Calculated properties

C7H7NO6Sr in P-1
functional: r²SCAN+rVV10
electron mass within layers: 5.0 m_e
electron density of states mass: 4.7 m_e
effective density of conduction states at 300 K: 2.6e+20 per cm³
distance to the next conduction band: 0.25 eV
hole mass: 5.1 m_e
hole mass within layers: 3.6 m_e

GaSe2 in P-1
functional: r²SCAN+rVV10
electron mass within layers: 0.43 m_e
electron density of states mass: 1.5 m_e
effective density of conduction states at 300 K: 4.7e+19 per cm³
distance to the next conduction band: 0.35 eV
hole mass: 2.3 m_e
hole mass within layers: 1.9 m_e

Br6Ca2Pb in C2/m
functional: r²SCAN+rVV10
electron mass within layers: 0.70 m_e
electron density of states mass: 2.3 m_e
effective density of conduction states at 300 K: 8.8e+19 per cm³
distance to the next conduction band: 0.54 eV
hole mass: 1.8 m_e
hole mass within layers: 2.1 m_e

B2O6U in C2/c
functional: r²SCAN+rVV10
electron mass within layers: 20 m_e
electron density of states mass: 35 m_e
effective density of conduction states at 300 K: 5.2e+21 per cm³
distance to the next conduction band: 0.00 eV
hole mass: 5.9 m_e
hole mass within layers: 6.0 m_e

C8H10KNO6S in P-1
functional: r²SCAN+rVV10
electron mass within layers: 3.6 m_e
electron density of states mass: 6.0 m_e
effective density of conduction states at 300 K: 3.7e+20 per cm³
distance to the next conduction band: 0.07 eV
hole mass: 27 m_e
hole mass within layers: 19 m_e

GaCrF3 in P-1
functional: r²SCAN+U+rVV10
electron mass within layers: 0.40 m_e
electron density of states mass: 2.5 m_e
effective density of conduction states at 300 K: 9.7e+19 per cm³
distance to the next conduction band of its spin: 0.47 eV
hole mass: 0.56 m_e
hole mass within layers: 0.39 m_e

Hg2NO4 in P2_1/c
functional: r²SCAN+rVV10
electron mass within layers: 0.70 m_e
electron density of states mass: 0.83 m_e
effective density of conduction states at 300 K: 1.9e+19 per cm³
distance to the next conduction band: 0.84 eV
hole mass: 1.2 m_e
hole mass within layers: 1.1 m_e

Dy(H2PO2)3 in C2/m
functional: r²SCAN+rVV10
electron mass within layers: 1.2 m_e
electron density of states mass: 2.0 m_e
effective density of conduction states at 300 K: 7.3e+19 per cm³
distance to the next conduction band: 0.09 eV
hole mass: 4.5 m_e
hole mass within layers: 5.5 m_e

AuHgSe in C2/m
functional: r²SCAN+rVV10
electron mass within layers: 0.17 m_e
electron density of states mass: 0.26 m_e
effective density of conduction states at 300 K: 3.4e+18 per cm³
distance to the next conduction band: 0.61 eV
hole mass: 0.34 m_e
hole mass within layers: 0.28 m_e

BiGaO4Tl2 in Pmn2_1
functional: r²SCAN+rVV10
electron mass within layers: 0.46 m_e
electron density of states mass: 2.0 m_e
effective density of conduction states at 300 K: 6.9e+19 per cm³
distance to the next conduction band: 0.00 eV
hole mass: 1.2 m_e
hole mass within layers: 0.98 m_e

Cl6FeHf in C2/c
functional: r²SCAN+U+rVV10
electron mass within layers: 5.1 m_e
electron density of states mass: 9.7 m_e
effective density of conduction states at 300 K: 7.6e+20 per cm³
distance to the next conduction band of its spin: 0.05 eV
hole mass: 19 m_e
hole mass within layers: 13 m_e

NbS4Te in P-1
functional: r²SCAN+rVV10
electron mass within layers: 0.74 m_e
electron density of states mass: 1.3 m_e
effective density of conduction states at 300 K: 3.7e+19 per cm³
distance to the next conduction band: 0.60 eV
hole mass: 1.8 m_e
hole mass within layers: 1.5 m_e

HgAsS2 in C2
functional: r²SCAN+rVV10
electron mass within layers: 0.65 m_e
electron density of states mass: 0.73 m_e
effective density of conduction states at 300 K: 1.6e+19 per cm³
distance to the next conduction band: 1.05 eV
hole mass: 0.63 m_e
hole mass within layers: 0.53 m_e

Cl2Se2Th in C2/m
functional: r²SCAN+rVV10
electron mass within layers: 0.47 m_e
electron density of states mass: 2.0 m_e
effective density of conduction states at 300 K: 7.1e+19 per cm³
distance to the next conduction band: 0.77 eV
hole mass: 1.3 m_e
hole mass within layers: 2.0 m_e

ILuSe in Pmmn
functional: r²SCAN+rVV10
electron mass within layers: 0.52 m_e
electron density of states mass: 0.85 m_e
effective density of conduction states at 300 K: 2e+19 per cm³
distance to the next conduction band: 0.00 eV
hole mass: 0.62 m_e
hole mass within layers: 0.48 m_e

FO4PbRe in C2/m
functional: r²SCAN+rVV10
electron mass within layers: 3.1 m_e
electron density of states mass: 2.5 m_e
effective density of conduction states at 300 K: 9.8e+19 per cm³
distance to the next conduction band: 0.25 eV
hole mass: 1.8 m_e
hole mass within layers: 1.7 m_e